monoclinic SnCdCu2Te2Se2 in C2, monoclinic by HSE06 hybrid DFT -> calculated band gap 0.70 eV